Calculated properties

Compound; Case; Functional; Remark; Result
reaction Rh(Cp)* + H* → Rh* + CpH* on Al/Rh-terminated RhAl(110); -; harmonic transition-state theory on r²SCAN+rVV10//rev-vdW-DF2; "the same calculation in rev-vdW-DF2 missed its lab check on barriers; the saddle has no imaginary mode on a rigid slab; the saddle is only one stage's, and another may be higher; DFT didn't follow the whole path"; "log10 of the forward reaction rate per site in s⁻¹ at unit coverages and 200 °C -9.2; log10 of the forward reaction rate per site in s⁻¹ at unit coverages and 300 °C -5.3; log10 of the forward reaction rate per site in s⁻¹ at unit coverages and 400 °C -2.5; log₁₀(k_−1/s⁻¹), reverse step, per site with θ = 1 for each reacting adsorbate, T = 300 °C 4.5"
reaction Ir(MeCp)(chd)* + O* → Ir(cyclo[CH2CHCHCHCHCH])(MeCp)* + OH* on Ir(211); chd: 1,3-cyclohexadiene; harmonic transition-state theory on r²SCAN+rVV10//rev-vdW-DF2; "the same calculation in rev-vdW-DF2 missed its lab check on barriers; a much lower path may exist"; "log10 of the forward reaction rate per site in s⁻¹ at unit coverages and 200 °C -5.8; log10 of the forward reaction rate per site in s⁻¹ at unit coverages and 300 °C -2.6; log10 of the forward reaction rate per site in s⁻¹ at unit coverages and 400 °C -0.4"
reaction Mo(N(CH3)2)* + H* → Mo* + HN(CH3)2* on Mo/N-terminated β-Mo2N(001); -; harmonic transition-state theory on RPBE//rev-vdW-DF2; "the saddle is only one stage's, and another may be higher; DFT didn't follow the whole path"; "log10 of the forward reaction rate per site in s⁻¹ at unit coverages and 200 °C 0.9; log10 of the forward reaction rate per site in s⁻¹ at unit coverages and 300 °C 3.2; log10 of the forward reaction rate per site in s⁻¹ at unit coverages and 400 °C 4.8; log₁₀(k_−1/s⁻¹), reverse step, per site with θ = 1 for each reacting adsorbate, T = 300 °C 8.4"
the reaction Al(CH3)2* + TaF5* → Al(CH3)2F* + TaF4* on Al-terminated Al3Ta(110); -; harmonic transition-state theory on rev-vdW-DF2; this method missed its lab check on barriers; "log10 of the forward reaction rate per site in s⁻¹ at unit coverages and 200 °C 11.8; log10 of the forward reaction rate per site in s⁻¹ at unit coverages and 300 °C 11.9; log10 of the forward reaction rate per site in s⁻¹ at unit coverages and 400 °C 12.0; log₁₀(k_−1/s⁻¹), reverse step, per site with θ = 1 for each reacting adsorbate, T = 300 °C 5.3"
loss of one O atom from adsorbed HCOOH to the Mo(111) surface, leaving CHOH* and O*; -; harmonic transition-state theory on r²SCAN+rVV10//rev-vdW-DF2; the same calculation in rev-vdW-DF2 missed its lab check on barriers; "log10 of the rate constant of the forward reaction in s⁻¹ at 200 °C 4.9; log10 of the rate constant of the forward reaction in s⁻¹ at 300 °C 6.3; log10 of the rate constant of the forward reaction in s⁻¹ at 400 °C 7.3; log₁₀(k_−1/s⁻¹), reverse step, per site with θ = 1 for each reacting adsorbate, T = 300 °C 1.5; log10 of the reactive sticking probability at 300 °C 0.0"
step in which adsorbed CH₂ICHO and adsorbed O react to give adsorbed CH₂ICO and adsorbed OH on Ru(0001); -; harmonic transition-state theory on optB88-vdW//rev-vdW-DF2; "the same calculation in rev-vdW-DF2 missed its lab check on barriers; only an estimate, as no saddle converged; a reactant or product has no intact minimum"; "log10 of the forward reaction rate per site in s⁻¹ at unit coverages and 200 °C 4.2; log10 of the forward reaction rate per site in s⁻¹ at unit coverages and 300 °C 5.9; log10 of the forward reaction rate per site in s⁻¹ at unit coverages and 400 °C 7.2"
the reaction NO* → N* + O* on Si-terminated C49-TiSi2(021) (axes a < c < b); -; harmonic transition-state theory on r²SCAN+rVV10//rev-vdW-DF2; "the same calculation in rev-vdW-DF2 missed its lab check on barriers; the surface itself rearranges"; "log10 of the rate constant of the forward reaction in s⁻¹ at 200 °C 12.2; log10 of the rate constant of the forward reaction in s⁻¹ at 300 °C 12.4; log10 of the rate constant of the forward reaction in s⁻¹ at 400 °C 12.5; log₁₀(k_−1/s⁻¹), reverse step, per site with θ = 1 for each reacting adsorbate, T = 300 °C -18.3"
SiHF* → SiF* + H* step on ruthenium/silicon-terminated CsCl-type RuSi(110); -; harmonic transition-state theory on RPBE//rev-vdW-DF2; -; "log10 of the rate constant of the forward reaction in s⁻¹ at 200 °C 6.1; log10 of the rate constant of the forward reaction in s⁻¹ at 300 °C 7.4; log10 of the rate constant of the forward reaction in s⁻¹ at 400 °C 8.3; log₁₀(k_−1/s⁻¹), reverse step, per site with θ = 1 for each reacting adsorbate, T = 300 °C 7.2"
dissociation of adsorbed Ta(NH₃)F₂ to adsorbed TaF₂ and NH₃ on N-terminated ε-TaN(101̄1); -; harmonic transition-state theory on r²SCAN+rVV10//rev-vdW-DF2; "the same calculation in rev-vdW-DF2 missed its lab check on barriers; the barrier may be too low, as DFT didn't follow the whole path"; "log10 of the rate constant of the forward reaction in s⁻¹ at 200 °C 8.2; log10 of the rate constant of the forward reaction in s⁻¹ at 300 °C 9.0; log10 of the rate constant of the forward reaction in s⁻¹ at 400 °C 9.5; log₁₀(k_−1/s⁻¹), reverse step, per site with θ = 1 for each reacting adsorbate, T = 300 °C 4.8"
CCHCH₂CCCHCHC* dissociation into CCH₂CHC* and CCHCHC* on Rh(211); -; harmonic transition-state theory on RPBE//rev-vdW-DF2; -; "log10 of the rate constant of the forward reaction in s⁻¹ at 200 °C -4.2; log10 of the rate constant of the forward reaction in s⁻¹ at 300 °C -1.1; log10 of the rate constant of the forward reaction in s⁻¹ at 400 °C 1.0; log₁₀(k_−1/s⁻¹), reverse step, per site with θ = 1 for each reacting adsorbate, T = 300 °C -2.2"
loss of one H atom from adsorbed IrH(CO)₃ to the Al/Ir-terminated IrAl(110) surface, leaving Ir(CO)₃* and H*; -; harmonic transition-state theory on optB88-vdW//rev-vdW-DF2; the same calculation in rev-vdW-DF2 missed its lab check on barriers; "log10 of the rate constant of the forward reaction in s⁻¹ at 200 °C 12.7; log10 of the rate constant of the forward reaction in s⁻¹ at 300 °C 12.8; log10 of the rate constant of the forward reaction in s⁻¹ at 400 °C 12.9; log₁₀(k_−1/s⁻¹), reverse step, per site with θ = 1 for each reacting adsorbate, T = 300 °C 7.8"
reaction TiHCl₃* + H* → TiCl₃* + H₂* on Al-terminated Al₃Ti(110); -; harmonic transition-state theory on r²SCAN+rVV10//rev-vdW-DF2; "the same calculation in rev-vdW-DF2 missed its lab check on barriers; the saddle is only one stage's, and another may be higher; DFT didn't follow the whole path"; "log10 of the forward reaction rate per site in s⁻¹ at unit coverages and 200 °C 3.8; log10 of the forward reaction rate per site in s⁻¹ at unit coverages and 300 °C 5.5; log10 of the forward reaction rate per site in s⁻¹ at unit coverages and 400 °C 6.7"